Computed values

HSE12s predicts that Hf2MoAu [P4/mmm] has a volume of 18.9 Å³/atom. DFT-HSE06 gives Ni<sub>2</sub>PdSe<sub>4</sub> [Cmmm] a calculated bandgap energy of 0.00 eV. DFT-r2SCAN gives GaAlB<sub>2</sub>N<sub>4</sub> [Amm2] (remark: doubtful) an average electron effective mass of 0.49 m_0. DFT-PBEsol gives LaZrNi<sub>2</sub>Ge<sub>2</sub> [P-3m1] a ΔH<sub>f</sub> of -0.81 eV per atom.